a-SiO2/a-InGaZnO4 interface with a nearby oxygen vacancy, 2.2 Å into the amorphous InGaZnO4 from interface 1, total charge +1, reaction: H in the O vacancy → the vacancy + H on a nearby anion | HISS (remark: one path at one site in one model; an end point may not be fully relaxed; may include a change elsewhere in the stack; the products have a lower arrangement; not checked against measurements) | reverse energy barrier: 1.43 eV | ΔE = E_final − E_initial: 0.29 eV
nitrogen incorporated in place of oxygen in an amorphous oxide of In, Ga and Zn in the atomic ratio 2:1:2, O site, original bond lengths Ga–O 1.94 Å, Zn–O 1.98 and 1.99 Å, In–O 2.22 Å, E_F at the CBM, referenced to ½N2 and ½O2 | r2SCAN meta-GGA (remark: a learned potential made the glass; not checked against measurements, and a related check on crystals missed; one site in one model) | defect formation energy, q = -1: 4.26 eV
clean Ti-terminated TiN(111) surface with an adsorbed Ni_6 cluster, prior to any reaction with the substrate | RPBE (remark: the same calculation in r2SCAN+rVV10 missed its lab check; the slab's magnetism may be an artefact) | energy of the heaped or upright form less the flat-lying form: 1.82 eV
adsorbate-free W (110) facet, O atom (bonded to C, and to 3 W of the surface) of intact adsorbed acetone, surface coverage 0.88 nm⁻² | RPBE ΔSCF on r2SCAN+rVV10 geometries (remark: not checked against measurements) | core-level O 1s binding-energy shift (relative to O bonded to C in gaseous acetone, after adding the adsorbate-free surface's work function): -1.19 eV
amorphous In-Ga-Zn oxide (In:Ga:Zn = 5:1:3), In atom (bonded to 5 O; to 6 O without the defect; 2.52 Å from the defect) at an O vacancy (charge 0; the missing O was bonded to 3 In; nearest metals In at 2.0 Å, Zn at 2.2 Å, In at 2.4 Å, In at 2.5 Å and In at 2.9 Å) | r2SCAN meta-GGA (remark: such values missed their lab check, which had only other elements; a learned potential made the glass; the structure isn't a minimum in HSE06; it may ionize in a larger cell) | ¹¹⁵In NQCC (C_Q): 158 MHz | η_Q: 0.89
CH3OH + O → CH3O + OH reaction with all species adsorbed on Mo(111) | r2SCAN+rVV10//rev-vdW-DF2 (remark: the same calculation in rev-vdW-DF2 missed its lab check; a lower minimum lies just before the saddle; the top lies below the separated reactants or products) | transition-state energy relative to the separately adsorbed reactants: -0.26 eV
gaseous TaO2(OH), name: hydroxodioxotantalum | r2SCAN-D4//ωB97X-D3(BJ) (remark: not checked against measurements) | vertical IP: 10.06 eV | first adiabatic ionization energy: 9.74 eV | EA_v: 2.23 eV | electron affinity E(optimized neutral) − E(optimized anion): 2.33 eV | negative-ion vertical detachment energy: 2.56 eV
two-atom system of uncharged Na and Mn in free space, lowest electronic state found, relative to the separated-atom limit | scalar-relativistic CCSD(T) (remark: not checked against measurements) | pair potential V(r) at r = 1 Å: 56.34 eV | pair potential V(r) at r = 1.1 Å: 37.14 eV | pair potential V(r) at r = 1.2 Å: 24.74 eV | pair potential V(r) at r = 1.3 Å: 16.82 eV | pair potential V(r) at r = 1.4 Å: 11.68 eV | pair potential V(r) at r = 1.5 Å: 8.689 eV
bare NiSi(010), in the setting Pnma, whose b is the shortest axis, Si atom (in SiH; bonded to H, and to 4 Ni and Si of the surface) of reacted SiH2 (split into SiH (on Ni and Si) and H (on Ni)), coverage 0.89 per nm² | r2SCAN+rVV10 (remark: the thin slab distorts; the surface is metastable, as it has a lower form; other products may be lower) | Si–H bond length: 1.49 Å | min. Si-Ni bond length (to surface): 2.28 Å | d_max(Si–Ni_surf): 2.41 Å | adsorbate–surface Si–Si bond length: 2.48 Å | vertical distance above the highest heavy atom of the adsorbate-free surface: 0.2 Å
YNi4P2 [P42/mnm], r2SCAN structure | r2SCAN + spin-orbit coupling | ρ₀λ product along a (constant mean free path approximation): 20.3 ×10⁻¹⁶ Ω m² | ρλ along the c axis at constant λ: 13.0 ×10⁻¹⁶ Ω m² | resistivity-mean free path product ρλ in the constant-λ approximation (from the orientationally averaged conductivity): 17.1 ×10⁻¹⁶ Ω m²
the reaction SiF3I* → SiF3* + I* on Si-terminated TaSi2(10-12) | optB88-vdW//rev-vdW-DF2 (remark: not checked against measurements; the surface itself rearranges) | surface reaction energy ΔE, each adsorbate in its own cell: -1.26 eV
gas-phase dissociative electron attachment e⁻ + Ti(NH2)2(NMe2)2 → Ti(NH2)2(NMe2)⁻ + NMe2 | r2SCAN-D4//ωB97X-D3(BJ) (remark: not checked against measurements; a ground state's spin is unsure) | thermochemical reaction threshold ΔE(0 K): 3.31 eV
RhCl(PF3)2 adsorbed on Rh(111) precovered with 2.5 Cl per nm², 1.57 nm² cell | rev-vdW-DF2 (remark: it may split as it lands) | d_min(Rh_ads-Rh_surf): 2.58 Å | shortest Cl–Rh bond length between adsorbate and surface: 2.35 Å | rhodium–chlorine bond length in the adsorbate: 2.50 Å | max. Rh-P bond length (adsorbate): 2.19 Å | max. F-P bond length (adsorbate): 1.59 Å
[In(SO3)(H2O)5]+ in aqueous media, pentagonal bipyramidal, singlet, ligand bound by 2 O; ligand, in any protonation state: sulfite | B3LYP-D4/C-PCM with no outer waters | highest harmonic vibrational frequency: 3813 cm⁻¹
glassy InGaZnO4, O atom (bonded to 2 In and 1 Zn; 3.61 Å from the defect) at interstitial H (charge +1; as a hydroxyl; nearest metals Ga at 2.3 Å, Zn at 2.6 Å, In at 2.8 Å, In at 2.9 Å and In at 3.0 Å) | r2SCAN meta-GGA (remark: such values missed their lab check; a learned potential made the glass; includes a lasting rearrangement of the glass) | ¹⁷O quadrupole coupling C_Q (eQV_zz/h): 4.03 MHz | η_Q: 0.55
Hf2Si2O5N2 with an amorphous structure, reaction Hf-O + H2O → Hf-OH + H-O of one molecule with one Hf-O bond, single representative site, Hf-O length 2.11 Å, attacked Hf coordination 4 O + 2 N, leaving O coordination 1 Si + 2 Hf, angles at O of 97 and 100 deg to the bond | transition-state theory on r2SCAN+rVV10 (remark: not checked against measurements; a learned potential made the glass; other bonds change too; the search is unsure in glasses with a metal; includes the molecule's move from another atom, where it may react more easily; rough, as the saddle's unstable mode wasn't resolved; the attacked bond doesn't fully break; a higher saddle may lie on the way; no tunnelling or back reaction) | intrinsic rate constant at 400 °C with the molecule in place at the bond (log10 of the value in s⁻¹): -0.5 | intrinsic rate constant at 900 °C with the molecule in place at the bond (log10 of the value in s⁻¹): 5.1